DFT results

PBE gives a (210)-oriented surface of AcRh (Pm-3m) a work function of 2.56 eV.
r2SCAN predicts that a (210)-oriented surface of B2 RuGa (Pm-3m) has a work function of 4.42 eV.